First-principles data

| compound | symmetry | system | method | V/N [A^3/atom] |
|---|---|---|---|---|
| TiGaSb | P4/nmm, no. 129 | - | r²SCAN+SOC | 19.3 |
| Si$_4$C$_3$Ge | P$\bar{4}$3m, no. 215 | 4 GPa | r2SCAN | 12.4 |